A disordered solid solution of FeAl₀.₅Si₀.₅ [Pm-3m, no. 221] was studied in DFT (r2SCAN), where its average magnitude of the local Fe spin moment (atomic spheres) equals 0.30 Bohr magnetons. A disordered solid solution of Y₂Mo₀.₅Mn₁.₅O₇ [Fd-3m, no. 227] was studied in r2SCAN+U, where its average magnitude of the local Mn spin moment (atomic spheres) equals 2.98 Bohr magnetons and its average magnitude of the local Mo spin moment (atomic spheres) equals 0.55 Bohr magnetons.